Simulation summary

## C30H28N2NiS4 (P-1)
r²SCAN+rVV10 results
average QTAIM atomic volume of N: 10.7 Å3
average QTAIM atomic volume of H: 6.6 Å3
average QTAIM atomic volume of Ni: 12.3 Å3
average QTAIM atomic volume of C: 10.7 Å3
average QTAIM atomic volume of S: 28.1 Å3

## Y2AgC (#166)
DFT (r2SCAN) results
unscreened Drude plasma energy: 3.61 eV
smallest principal Drude plasma energy ħω_p: 2.83 eV
lowest plasmon frequency: 12.08 eV
solar absorptance α_s (opaque): 53 %
visible light transmittance of a 10 nm film: 29 %
spectral extent of optical hyperbolicity: 0.00 eV

## ZnV2O4 (#1)
r²SCAN+U results
bulk modulus divided by modulus of rigidity: 2.74
longitudinal speed of sound: 7.38 km s⁻¹
v_t: 3.65 km s⁻¹
average sound velocity: 4.10 km s⁻¹
θ_D: 555 K
minimum lattice thermal conductivity: 1.7 W/(m K)

## LaY2Mg3RhIr2 (#38)
DFT (r2SCAN) results
worst-axis ρ_0λ: 24.0 ×10⁻¹⁶ Ω m²

## IrAu8 (#139)
DFT (r2SCAN) results
DOS(E_F) (with SOC): 0.55 per eV per atom

## Ca2Pd3 (#71)
DFT (r2SCAN) results
elastic modulus c44: 18.6 GPa
elastic modulus c55: 14.4 GPa
elastic modulus c66: 41.0 GPa

## Na3LiPb3O8 (R-3m)
DFT (r2SCAN) results
magnitude of the Li quadrupole coupling constant: 0.067 MHz
highest zero-field quadrupole resonance frequency of the Li nuclei: 0.033 MHz
principal EFG component V_zz at the Pb site: 30.6 ×10²¹ V/m²
Pb-site field-gradient asymmetry parameter: 0.29

## Ca2Rh2Sn3 (#12)
DFT (r2SCAN) results
DOS(E_F) (with SOC): 0.44 per eV per atom

## C44H28 (#2)
r²SCAN+rVV10 results
energy above the hull (EAH): 176 meV/atom
cohesive energy of the solid: 5.57 eV/atom
D_calc: 1.36 g/cm³

## Ca2RhIr3P4 (#115)
DFT (r2SCAN) results
lightness (L*): 76
a*: 1
color parameter b*: 11
chroma (C*_ab): 12

## AgAsS2 (#148)
DFT (r2SCAN) results
elastic modulus c11: 68.8 GPa
elastic modulus c12: 30.4 GPa
elastic modulus c13: 26.5 GPa
elastic modulus c33: 27.9 GPa
elastic modulus c44: 14.2 GPa
elastic modulus c14: 1.7 GPa

## Y6Pd5Zn (#65)
DFT (r2SCAN) results
interband imaginary permittivity ε″ at 0.5 eV: 59
interband imaginary permittivity ε″ at 0.75 eV: 21
interband imaginary permittivity ε″ at 1 eV: 13
interband imaginary permittivity ε″ at 1.25 eV: 11
interband imaginary permittivity ε″ at 1.5 eV: 9.3
interband imaginary permittivity ε″ at 2 eV: 7.9